Computed values

With transition-state theory on optB88-vdW//r2SCAN+rVV10, we obtain for the reaction Ru(tmm)(CO)3 → Ru(tmm)(CO)2* + CO* (Ru(tmm)(CO)3 = tricarbonyl(trimethylenemethane)ruthenium) at a full inhibitor layer of butylsilane (bound by SiH3(nBu) → SiC4H11* + ½ H2; 5.6 per nm²) on bare TiN(100) (1.78 nm² cell, gas at 10 Pa) (remark: not checked against measurements; from a constrained structure, not a true saddle; its electronic state is in doubt; with estimated vibrations) a k_B T² d ln k/dT for the reaction from the adsorbed state at 250 °C of 5.81 eV and a common logarithm of the forward reaction rate coefficient (per second, from the adsorbed state) at 250 °C of -44.6.
With transition-state theory on optB88-vdW//r2SCAN+rVV10, we obtain for MoO2Cl2 adsorbed on a full inhibitor layer of (dimethylamino)trimethylsilane (bound by SiMe3(NMe2) → SiC3H9* + C2H6N*; 1.2 per nm²) on (2×1)-O/W(110) with 1/2 ML of O at 3-fold sites (1.70 nm² surface unit cell, gas-phase pressure of 10 Pa) (remark: not checked against measurements; with estimated vibrations) a log10 of the fractional coverage of physisorbed or chemisorbed intact molecules in equilibrium with the gas at 400 °C, not counting reactions of -0.9.
With r2SCAN+rVV10, we obtain for the reaction O-H* + Ni(dmap)2 → O-Ni(dmap)* + Hdmap (Ni(dmap)2 = bis(1-dimethylamino-2-propoxo)nickel) on amorphous SiO₂ with 4.1×10¹⁴ OH/cm² (surface cell area 1.45 nm²) (remark: not checked against measurements; one patch of a glass that a learned potential made; the slab has a lower form) a ΔE_rxn (separated reactants → adsorbed products) of -1.83 eV, a reaction energy to the fully separated products, referenced to the separated reactants of -0.28 eV and a gaseous product desorption energy of 1.54 eV.
With rev-vdW-DF2//r2SCAN+rVV10, we obtain for the reaction [C4H10O3P]H* + HfCl4 → [C4H10O3P]HfCl3* + HCl at a full inhibitor layer of butylphosphonic acid (bound by BuPO3H2 → PC4H10O3* + ½ H2; 5.7 per nm²), less one molecule per cell, on bare Ru(0001) slab (surface cell area 1.57 nm²) (remark: not checked against measurements; a higher saddle may lie on the way; the reference layer relaxed to a lower form; the top may be a constrained point on the way into the layer) a transition-state energy relative to the separated reactants of 1.11 eV.
Calculations on the reaction [C6H5N]H* + InCp → [C6H5N]In* + CpH (InCp = (cyclopentadienyl)indium) at a full inhibitor layer of aniline (bound by aniline + OH* → C6H6N* + H2O; 4.5 per nm²) on amorphous Al2O3 with 7.2 OH per nm² (1.11 nm² cell) with HSE06-D3(BJ)//r2SCAN+rVV10 (remark: not checked against measurements; from a constrained structure, not a true saddle; one patch of a glass that a learned potential made; the slab has a lower form) yield a transition-state energy relative to the separated reactants of 3.47 eV and a barrier height measured from the adsorbed state of 3.82 eV.
With optB88-vdW//r2SCAN+rVV10, we obtain for the reaction O-H* + Hf(OiPr)4 → O-Hf(OiPr)3* + iPrOH (Hf(OiPr)4 = tetraisopropoxohafnium) at a full inhibitor layer of bis(dimethylamino)dimethylsilane (bound by SiMe2(NMe2)2 + H* → SiC4H12N* + C2H7N; 1.7 per nm²), less one molecule per cell, on amorphous HfO2 with 6.7 OH per nm² (1.19 nm² cell) (remark: not checked against measurements; one patch of a glass that a learned potential made) a transition-state energy relative to the separated reactants of -1.79 eV, a ΔE_TS, inhibited minus uninhibited surface, each at its best site of 0.80 eV, a ΔE_rxn (separated reactants → adsorbed products) of -2.41 eV and a reaction energy to the fully separated products, referenced to the separated reactants of -1.57 eV.
With r2SCAN+rVV10, we obtain for the reaction Ru(EtCp)2 → C14H17Ru* + H* (by C-H scission; Ru(EtCp)2 = bis(ethylcyclopentadienyl)ruthenium) at a full inhibitor layer of 1-hexene (bound by BuCHCH2 → C6H11* + ½ H2; 2.7 per nm²), less one molecule per cell, on bare Cu(111) slab (surface cell area 1.48 nm²) (remark: not checked against measurements) a ΔE_rxn (separated reactants → adsorbed products) of -0.93 eV.
Calculations on the reaction Ru(cymene)(chd) → C16H21Ru* + H* (by C-H scission; Ru(cymene)(chd) = (1,3-cyclohexadiene)(p-cymene)ruthenium) on bare Mo(110) slab (1.12 nm² surface unit cell, gas-phase pressure of 10 Pa) with transition-state theory on r2SCAN+rVV10 (remark: this method missed its lab check on sticking probabilities; crowded by its periodic images) yield a log k_b (base 10, backward reaction, s⁻¹) at 250 °C of 10.0 and a log10 of the reactive uptake coefficient at 250 °C of 0.0.
Calculations on the reaction MoO2(acac)2 → MoO2(acac)* + acac* (MoO2(acac)2 = bis(acetylacetonato)dioxomolybdenum) on bare Pt(111) slab (1.67 nm² surface unit cell, gas-phase pressure of 10 Pa) with transition-state theory on rev-vdW-DF2//r2SCAN+rVV10 (remark: this method missed its lab check on sticking probabilities; a lower path may exist; a structure isn't fully relaxed; its electronic state is in doubt; the product can fall back, so it assumes a further step that takes 1 s; the saddle covers only part of the step; with estimated vibrations) yield a log10(r_net / s⁻¹) per site at 150 °C, competing reactions neglected of -1.7, a log10(r_net / s⁻¹) per site at 250 °C, competing reactions neglected of -2.2, a log10(r_net / s⁻¹) per site at 350 °C, competing reactions neglected of -4.7 and a log10(r_net / s⁻¹) per site at 450 °C, competing reactions neglected of -6.4.